Calculated properties

According to r2SCAN+rVV10, Cs$_{2}$AgAmI$_{6}$ (Fm$\bar{3}$m, cubic) has a computed band gap in the semiconducting spin channel of 3.25 eV.